At the r2SCAN level, the (-111) surface of In28Ga3SbO48 (space group P-1) shows a γ_surf of 0.93 J/m2.
According to HSE06, TbTaO4 (space group P2/c) has a ΔE_f of -3.39 eV per atom.